Simulation summary

[transition-state theory on rev-vdW-DF2//r2SCAN+rVV10] amorphous HfO₂ film surface with an areal OH density of 6.7/nm², reaction Si2H6 → SiH2(SiH3)* + H*, 1.19 nm² cell, gas at 10 Pa (remark: this method missed its lab check on sticking probabilities; a lower path may exist; one patch of a glass that a learned potential made; other bonds change too; the product can fall back, so it assumes a further step that takes 1 s; the saddle may be that of another motion; with estimated vibrations): log10 of the net rate per site in s⁻¹, ignoring competing reactions (150 °C) = -14.7, log10 of the net rate per site in s⁻¹, ignoring competing reactions (250 °C) = -14.5, log10 of the net rate per site in s⁻¹, ignoring competing reactions (350 °C) = -14.3, log10 of the net rate per site in s⁻¹, ignoring competing reactions (450 °C) = -14.2